PBE0-D3(BJ)/SMD//B3LYP-D4 run on Ge–Si bond cleavage in GeH3-SiH3 (SiGe cluster model) by OH⁻ and N(CH3)4⁺ in aqueous solution, adduct-free direct pathway, 1 M etchant as a preformed complex, 3 added explicit waters (remark: this method missed its lab check; ωB97M-V's barriers for Ge and SiGe are far above those from measured etch rates) finished: Gibbs energy barrier at 25 °C (largest rise from the reactants or any minimum reached first) = 104.7 kJ/mol, log10 of the Eyring rate per bond in s⁻¹ (25 °C, 1 mol/L of preassociated etchant) = -5.6
PBE0-D3(BJ)//ωB97X-D3(BJ) run on gas-phase dissociative ionization e⁻ + WF5(SMe) → WF5 + SMe⁺ (rearranged) + 2 e⁻ (remark: not checked against measurements) finished: thermochemical threshold energy at 0 K = 10.34 eV
r²SCAN run on a-In–Ga–Zn–O with cation ratio In:Ga:Zn = 1:3:6, O atom (bonded to 1 In, 1 Ga and 2 Zn; 3.56 Å from the defect) at interstitial H (charge +1; as a hydroxyl; nearest metals Ga at 2.4 Å, Ga at 2.5 Å, Zn at 2.8 Å, In at 3.4 Å and Zn at 3.5 Å) (remark: not checked against measurements; a learned potential made the glass; without the cell's charged background, about 0.2 eV higher per unit of positive charge; with the core hole its sign may differ) finished: initial-state O 1s binding-energy shift (relative to its element's mean in the defect-free film) = 0.08 eV, initial-state O 1s binding-energy shift (relative to the same atom without the defect) = 0.18 eV
rev-vdW-DF2//r²SCAN+rVV10 run on ZnF2(101) facet, reaction ZnCl* + F* + SiCl4(g) → ZnCl2* + SiFCl3(g) at a top Zn atom (originally bonded to 5 F), 1.32 nm^2 surface supercell (remark: not checked against measurements; a state may be metastable) finished: reaction energy of the ligand's uptake = -0.77 eV
HSE06 + transition-state theory with r²SCAN prefactors run on interstitial hydrogen in amorphous indium gallium zinc oxide (In:Ga:Zn = 2:1:1), model 8 (171 atoms/cell) (remark: a learned potential made the glass; the activation energy is too high, to judge by measurements) finished: log10 of the defect's diffusivity in cm²/s (charge +1, at 100 °C) = -22.0, log10 of the defect's diffusivity in cm²/s (charge +1, at 200 °C) = -17.8, log10 of the defect's diffusivity in cm²/s (charge +1, at 300 °C) = -15.0
r²SCAN on r²SCAN+rVV10 geometries run on AlN(10-10), with one F on each top Al and one H on each top N, N atom (bonded to 2 C and Hf; one of 3 alike) of intact adsorbed Hf(NMe2)4, coverage 1.08 per nm² finished: Bader charge of N (ground state) = -1.29 e, Bader charge of N (with the core hole, counting its charge) = -1.19 e, adsorbate's gain of Bader electrons with the core hole (which overstates the charge transfer) = 0.12, range of the initial-state N 1s shifts over the like atoms (highest less lowest) = 0.13 eV
r²SCAN run on orthorhombic Si2CN4 (No. 41), vanadium-on-C substitution finished: distance from the V atom to its nearest neighbour, N (charge +2) = 1.64 Å, displacement of the V atom from the lattice site (charge +2) = 1.20 Å, distance from the V atom to its nearest neighbour, N (charge +1) = 1.66 Å, displacement of the V atom from the lattice site (charge +1) = 1.14 Å, distance from the V atom to its nearest neighbour, N (charge 0) = 1.68 Å, displacement of the V atom from the lattice site (charge 0) = 1.14 Å
HSE06 run on HfZrO4 (No. 7), Ta–La defect pair (Ta_{Hf}–La_{Zr}), polar orthorhombic phase, Hf and Zr in alternate (001) planes, charge -1, spin 1/2, about C1 symmetry, nucleus: O with 1 Ta at 2.07 Å, 2 Zr at 2.13 to 2.25 Å and 1 Hf at 2.29 Å, 2.07 Å from the atom with the most spin finished: isotropic ¹⁷O hyperfine coupling a = 1.99 MHz, axial ¹⁷O hyperfine coupling b (A∥ = a + 2b) = -3.17 MHz, quadrupole coupling eQVzz/h of ¹⁷O = -1.67 MHz, field-gradient asymmetry η = 0.44, net spin on the atom (in its Voronoi cell) = 0.029 electrons, net p spin on the atom (in its PAW sphere) = 0.003 electrons
r²SCAN run on tetragonal Ru2Al3 (No. 139), suspended (001)-oriented film, 2.14 nm in thickness,, 15 atomic layers, Al termination top and bottom, bulk-truncated d12(Al–Ru) = 1.26 Å, 300 K, I ∥ [010], site-projected within atomic spheres finished: share of the ballistic conductance (layer 1 from the top, Al) = 1.2 %, share of the ballistic conductance (layer 2 from the top, Ru) = 15.9 %, share of the ballistic conductance (layer 3 from the top, Al) = 0.7 %, share of the ballistic conductance (layer 4 from the top, Ru) = 12.9 %, share of the ballistic conductance (layer 5 from the top, Al) = 1.7 %, share of the ballistic conductance (layer 6 from the top, Al) = 1.3 %
r²SCAN+rVV10 run on β-Si3N4(0001), surface coverage 6.0 NH2 nm⁻² and 6.0 NH nm⁻², reaction N-H* + HfBr4 → N-HfBr3* + HBr (first ligand exchange), periodic surface cell, 1.50 nm² finished: length of the new Hf-N bond in the product = 2.06 Å
r²SCAN+rVV10 run on polar orthorhombic (Pca21) HfO2 with Sc on 9.38% of the cation sites and V on 9.38% of the cation sites, stress-free, one quasi-random Hf26Sc3V3O64 cell, single domain, axis 1 the long one and 3 along the polarization as counted from fluorite (remark: not checked against measurements; functionals disagree widely) finished: piezoelectric constant d33,f of a clamped film (along c) = -5.58 pm/V
r²SCAN+rVV10 run on clean GaN(10-10), reaction GaCl3(g) → GaCl2* + Cl* (dissociative adsorption; GaCl2 goes to the Ga atom and Cl to the N atom) at two top atoms that face each other across a trough (bare Ga and bare N), 1.32 nm² cell finished: zero-point correction to the adsorption energy before reaction = 0.03 eV
HSE06 + one-dimensional multiphonon theory run on Ge, S–Bi defect pair (S_{Ge}–Bi_{Ge}), spin state with total moment 0 μB for defect charge +1 and 1 μB for defect charge 0 (remark: it has rearranged away from the named sites; one charge is never the lowest (negative U); the carrier changes its orbital on the way; from an extrapolated curve; such values missed their lab check badly, and real capture can be far faster) finished: direct multiphonon capture cross-section at 300 K (hole capture at charge 0) = 1.3e-15 cm², direct multiphonon capture cross-section at 150 K (hole capture at charge 0) = 1.3e-16 cm², direct multiphonon capture cross-section at 450 K (hole capture at charge 0) = 2.8e-15 cm², direct multiphonon capture coefficient at 300 K (hole capture at charge 0) = 2.5e-08 cm³/s, activation energy of the capture cross-section near 300 K (hole capture at charge 0) = 0.06 eV
HSE06 ΔSCF on r²SCAN geometries run on amorphous GaZnO_x (Ga/Zn = 1/2), Zn atom (neighbours O at 1.92, 1.92 and 2.05 Å; H at 1.63 Å; nearest metal Zn at 2.60 Å; 1.63 Å from the defect) at an O vacancy with one H 3.9 Å away (charge -1; as H on metal; the missing O was bonded to 4 Zn; the metals nearest to the vacant site are Zn at 1.6 Å, Zn at 1.8 Å, Zn at 1.9 Å, Zn at 2.1 Å and Zn at 2.9 Å) (remark: not checked against measurements; a learned potential made the glass; it may ionize in a larger cell; metals trap two of the electrons, and in HSE06 such forms are almost never as stable as charge +1; without the cell's charged background, about 0.2 eV higher per unit of positive charge) finished: core-level Zn 2p binding-energy shift (relative to its element's mean in the defect-free film) = -0.17 eV
TASK run on interstitial O near the interface of SiO2 on Si(001) (model 3), 2.4 Å into the amorphous SiO2 from interface 1, bonded to 2 Si at charge 0, bonded to 2 Si at charge -2 (remark: one site in one model; the defect moves or rebonds away from this site; its depth differs with its charge; the same calculation in HSE06 missed its lab check) finished: effective correlation energy U (charge -1) = 0.55 eV
PBEsol run on cubic RhAl (No. 221), pure shear stress on the (110) plane in the [1-11] direction finished: true shear stress (at 1.4% shear strain) = 1.48 GPa, true shear stress (at 3.5% shear strain) = 3.20 GPa, true shear stress (at 7% shear strain) = 4.95 GPa, true shear stress (at 10.5% shear strain) = 7.03 GPa, true shear stress (at 14% shear strain) = 8.94 GPa, true shear stress (at 17.5% shear strain) = 10.7 GPa
LAK on r²SCAN geometries run on a-In–Ga–Zn–O with cation ratio In:Ga:Zn = 2:1:3, In atom (bonded to 6 O; 3.21 Å from the defect) at an O vacancy holding two H (charge +2; as one H on metal and a hydroxyl; the missing O was bonded to 2 In and 2 Zn; nearest metals In at 2.1 Å, In at 2.2 Å, Zn at 2.6 Å, Zn at 3.1 Å and Zn at 3.2 Å) (remark: such values missed their lab check, which had only other elements; a learned potential made the glass) finished: quadrupole coupling C_Q of ¹¹⁵In = 269 MHz
LC-ωPBE-D3(BJ)/SMD//B3LYP-D4 run on the aqueous oxidation of the Si-H bond of SiH(SiH3)2-H (a cluster model of silicon) by H2O2, 4 further explicit waters, etchant at 1 mol/L, multistep oxidation (remark: this method missed its lab check; in ωB97M-V/SMD it lies below a neighboring minimum, so is no barrier from that side) finished: Gibbs energy of the first transition state relative to the separated reactants (Si-O forms and 2 H transfers, 25 °C) = 95.8 kJ/mol
rev-vdW-DF2 run on amorphous SiO2 surface with 4.1 OH groups per nm², band of the bend of OH bonded to Si (the 2nd highest in wavenumber of 3 such; one mode per cell) at the reacting site before the step O-H* + SiH3(NiPr2) → O-SiH3* + HNiPr2, supercell cross-section 1.5 nm² (remark: not checked against measurements; one small patch, and a learned potential made the glass) finished: infrared intensity (per cell, field normal to the surface) = 0.0 km/mol
PBE0-D3(BJ)//ωB97X-D3(BJ) run on the gas-phase protolysis In(CH3)3 + HBr → In(CH3)2Br + CH4 finished: reaction enthalpy at 298 K = -181.9 kJ/mol
TASK on r²SCAN geometries run on heavily doped GaSb (F-43m) with 3.12% substitution of Sb by C ([C] = 5.5×10²⁰ cm⁻³), non-SOC calculation, ordered array of charge-neutral dopants, undoped r2SCAN+rVV10 cell parameters (remark: the same calculation in HSE06 missed its lab check) finished: optical effective mass of the holes = 0.317 m_e, unscreened plasma energy = 1.55 eV
r²SCAN+rVV10 run on a-Si:H with 10 at.% H (H12Si108 model), reaction Si-H + NH3 → Si-NH2 + H2 of one molecule with one Si-H bond, single Si–H bond (1.5 Å) chosen for a low TS energy, attacked Si with neighbours H at 1.50, Si at 2.35, Si at 2.36, Si at 2.38 Å, leaving H with 1 Si neighbours (remark: a learned potential made the glass; other bonds change too; some cells of the glass have a lower form) finished: zero-point correction to the energy of the molecule beside the bond before it reacts (relative to the free gas and the empty glass) = 0.12 eV
DD-PBE0 on HSE06 geometries run on θ-Al2O3 (No. 12), vacancy–Ga defect pair (Va_{O}–Ga_{Al}), charge -1, spin 1/2, on the Al site with 4 O at a mean 1.77 Å and the O site with 3 Al at a mean 1.79 Å, about C1 symmetry, nucleus: Al with 3 O at 1.81 to 1.88 Å and 1 Ga at 2.42 Å, 2.99 Å from the atom with the most spin (remark: the isotropic part lacks core polarization) finished: isotropic ²⁷Al hyperfine coupling a = -1.66 MHz, axial ²⁷Al hyperfine coupling b (A∥ = a + 2b) = 17.5 MHz
transition-state theory on r²SCAN+rVV10 run on GeS2 with an amorphous structure, one HF molecule, at the bottleneck of one simulation cell, centered 2.38 Å from the nearest atom of the unperturbed glass, shortest guest–host contact H···S 2.01 Å (remark: not checked against measurements; a learned potential made the glass; may hold only below about 10^4 Pa; uncertain by an order of magnitude or more; a real film may be far more permeable) finished: log10 of the permeability in mol/(m s Pa) (that cell's, dilute gas, 25 °C) = -14.1
HSE06 on r²SCAN geometries run on zinc-blende SiC (3C, F-43m) with 3.12% S substitution on the C sublattice (1.5×10²¹ dopants/cm³), periodically repeated neutral dopants, lattice constants fixed at the undoped r2SCAN values, no SOC (remark: this method missed its lab check) finished: calculated change in the band gap (undoped host with as many electrons in jellium) = -0.103 eV, optical effective mass (undoped host with as many electrons in jellium) = 0.393 m_e, unscreened plasma energy (undoped host with as many electrons in jellium) = 3.25 eV
rev-vdW-DF2 run on Ru(CH3C(CH)C(CH2)CH3) adsorbed on Ru/Si-terminated CsCl-type RuSi(110) precovered with 14.4 Si per nm², 0.97 nm² cell (remark: the surface itself rearranges; an adsorbed state may be short-lived) finished: net Bader charge on the adsorbate = -1.31 e, work function change on adsorption = -0.52 eV, highest harmonic wavenumber of the adsorbate = 3089 cm-1
LC-ωPBE-D3(BJ)/SMD//B3LYP-D4 run on the aqueous cleavage of the Ti-O bond of Ti(OH)3-OTi(OH)3 (a cluster model of TiO2) by HF, 1 further explicit water, etchant at 1 mol/L, a path on which the metal first binds the new group (remark: this method missed its lab check; the metal has fewer neighbors than in many solids, so may react far more easily than its film; the metal may hold too few waters; ωB97M-V's barriers on metals are below measured ones; forms with a further bridge, which can be much lower, were left out) finished: Gibbs energy barrier at 25 °C (largest rise from the reactants or any minimum reached first) = 49.0 kJ/mol, log10 of the Eyring rate per bond in s⁻¹ (25 °C, 1 mol/L of etchant) = 4.2
CCSD(T)//ωB97X-D3(BJ) run on the gas-phase abstraction MoCl4 + GeH3 → MoCl3 + GeH3Cl (remark: the same calculation in ωB97M-V missed its lab check on transition metals' reaction enthalpies) finished: reaction enthalpy at 298 K = -84.1 kJ/mol
rev-vdW-DF2 run on NH2* on F-precovered Rh(111), 11.9 F nm⁻², cell cross-section 1.01 nm^2 (remark: this method missed its lab check on clean surfaces; the layer rearranges into a higher form than its reference, and a lower one may exist) finished: formation energy (against NH3(g) and H2(g)) = -0.32 eV, change in adsorption energy from the clean surface (positive if weaker) = 0.17 eV
G0W0@ωB97X-D3(BJ)//ωB97X-D3(BJ) run on gaseous PdCp(allyl), name: (allyl)(cyclopentadienyl)palladium (remark: not checked against measurements) finished: binding energy of occupied level 13 (counted from the highest, with levels of like energy grouped) = 14.0 eV, binding energy of occupied level 14 (counted from the highest, with levels of like energy grouped) = 14.9 eV, binding energy of occupied level 15 (counted from the highest, with levels of like energy grouped) = 16.5 eV, binding energy of occupied level 16 (counted from the highest, with levels of like energy grouped) = 17.2 eV, binding energy of occupied level 17 (counted from the highest, with levels of like energy grouped) = 17.6 eV, binding energy of occupied level 18 (counted from the highest, with levels of like energy grouped) = 18.8 eV
PW6B95-D3(BJ)//ωB97X-D3(BJ) (ωB97X-V for some structures) run on reactant adduct in the vapor-phase ligand-exchange step Mo(C2H5)Cl3 + Zn(C2H5)2 → Mo(C2H5)2Cl2 + Zn(C2H5)Cl, total spin 1 (remark: not checked against measurements) finished: enthalpy at 298 K relative to the separated reactants = -36.9 kJ/mol
r²SCAN with semicore states run on amorphous InZnO_x (In/Zn = 1/1), Zn atom (bonded to 5 O at 1.96 to 2.15 Å), quenched structure 5, no defects (remark: such values missed their lab check; a learned potential made the glass) finished: quadrupole coupling C_Q of ⁶⁷Zn = 15.0 MHz